We ran MS2 on Al1 B1 In1 N3 [P3m1] and found that its computed smallest valence-to-conduction band gap at the same k-point is 1.199 eV.